According to HSE06, SrCa2As2P (Amm2) has a ΔE_mix vs. P-62m Ca3As2P and P-62m Sr3As2P of 10.10 meV/atom.